Computed values

compound	symmetry	case	method	remark	result
Ni3Sn4	C2/m	-	DFT-PBE	-	density of electronic states g(E) within roughly 0.2 eV on either side of the Fermi level 0.408 states/eV per atom
copper	-	(001) slab, with a thickness of about 11 Å	DFT-PBE	-	density of electronic states g(E) within roughly 0.2 eV on either side of the Fermi level 0.342 states/eV per atom
AuIn	P4/mmm	(110) surface, 5.3 Å film	DFT-PBE	-	density of electronic states g(E) within roughly 0.2 eV on either side of the Fermi level 0.413 states/eV per atom
PdIr	R-3m	-	r2SCAN+SOC	-	density of electronic states g(E) within roughly 0.2 eV on either side of the Fermi level 1.168 states/eV per atom; average electron speed at the Fermi level 3.949 10⁵ m/s
rhombohedral bismuth	-	-	r2SCAN+D4	-	density of electronic states g(E) within roughly 0.2 eV on either side of the Fermi level 0.069 states/eV per atom
PtPdGeSi	Pmn2_1	-	optB88-vdW	-	density of electronic states g(E) within roughly 0.2 eV on either side of the Fermi level 0.253 states/eV per atom
L12 Ni3Fe	Pm-3m	(111) surface, 8.0 Å film	DFT (LDA)	-	density of electronic states g(E) within roughly 0.2 eV on either side of the Fermi level 0.835 states/eV per atom; largest on-site spin moment 2.792 Bohr magnetons
TaCu	R-3m	(11-20)-oriented surface, thickness t = 8.4 Å	WC	-	density of electronic states g(E) within roughly 0.2 eV on either side of the Fermi level 0.894 states/eV per atom
ferrous sulfide	P4/nmm	2D slab, layer count 2	r2SCAN+rVV10	doubtful	density of electronic states g(E) within roughly 0.2 eV on either side of the Fermi level 0.441 states/eV per atom
Zr2InC MAX phase	-	(11-20)-oriented surface, thickness t = 8.3 Å	r2SCAN+rVV10	-	density of electronic states g(E) within roughly 0.2 eV on either side of the Fermi level 0.718 states/eV per atom
TiSnSe4	C2/m	sheet, 1 layer	r2SCAN+rVV10	-	density of electronic states g(E) within roughly 0.2 eV on either side of the Fermi level 0.195 states/eV per atom
L11 NiCu	-	(10-10)-oriented surface, thickness t = 5.7 Å	DFT-PBEsol	-	density of electronic states g(E) within roughly 0.2 eV on either side of the Fermi level 1.177 states/eV per atom; largest on-site spin moment 0.572 Bohr magnetons